r²SCAN predicts that C on the N site in NbO-type molybdenum mononitride (sublattice concentration 1/12) has an electronic DOS in a window of about ±0.4 eV centered on the Fermi energy of 0.357 states/eV per atom.
PBEsol predicts that Mg$_{14}$MnBi in P$\bar{6}$m2, hexagonal has an electronic DOS in a window of about ±0.4 eV centered on the Fermi energy of 0.493 states/eV per atom, a spin polarization near E$_{F}$ of -17.15 % and a maximum site-projected spin moment of 3.745 Bohr magnetons.
M11-L predicts that Hf4Bi2AsP in P-3m1 has an electronic DOS in a window of about ±0.4 eV centered on the Fermi energy of 0.349 states/eV per atom.
r²SCAN gives Cu$_{2}$Sn$_{2}$P$_{3}$Sb in C2, monoclinic an electronic DOS in a window of about ±0.4 eV centered on the Fermi energy of 0.407 states/eV per atom.
r2SCAN+SOC predicts that Au on the Rh site (8-fold site) in Rh$_{3}$NiZn$_{4}$ in P4/mmm, tetragonal (sublattice concentration 1/12) (remark: doubtful) has an electronic DOS in a window of about ±0.4 eV centered on the Fermi energy of 0.482 states/eV per atom.
r²SCAN predicts that Mn$_{3}$FeCo$_{2}$Ni$_{10}$ in Fmmm, orthorhombic has an electronic DOS in a window of about ±0.4 eV centered on the Fermi energy of 0.608 states/eV per atom, a spin polarization near E$_{F}$ of -47.25 % and a maximum site-projected spin moment of 3.613 Bohr magnetons.
v2-sregTM predicts that Sr$_{2}$Cu$_{3}$S$_{3}$O$_{2}$ in Imm2, orthorhombic has an electronic DOS in a window of about ±0.4 eV centered on the Fermi energy of 0.442 states/eV per atom.
r2SCAN+SOC predicts that PtNiCuAl$_{3}$ in P3m1, trigonal has an electronic DOS in a window of about ±0.4 eV centered on the Fermi energy of 0.257 states/eV per atom.
HSE06 gives a neutral Cr-on-P antisite defect (site 1 of 3) in La$_{2}$CrIr$_{3}$P$_{4}$ in P$\bar{4}$m2, tetragonal (30-atom host supercell) (remark: not the ground state) an electronic DOS in a window of about ±0.4 eV centered on the Fermi energy of 0.289 states/eV per atom, a spin polarization near E$_{F}$ of -8.68 %, a total spin moment per cell of 11.62 Bohr magnetons and a maximum site-projected spin moment of 3.299 Bohr magnetons.
PBEsol gives a neutral Te-on-Sn antisite defect in CdSn$_{2}$Te$_{3}$ in I4/mmm, tetragonal (30-atom host supercell) an electronic DOS in a window of about ±0.4 eV centered on the Fermi energy of 0.287 states/eV per atom.
optB88-vdW gives an iodine-for-sulfur substitution (I_S) (next to 1 Mo and 2 Nb) in NbMo2ReS8 in Pmm2, #25 (1 in 16) an electronic DOS in a window of about ±0.4 eV centered on the Fermi energy of 0.323 states/eV per atom.
HSE06 gives a neutral vacancy on the S sublattice (next to 1 Ta) in a sheet of TaSnPtS$_{6}$ (27-atom host supercell) an electronic DOS in a window of about ±0.4 eV centered on the Fermi energy of 0.213 states/eV per atom.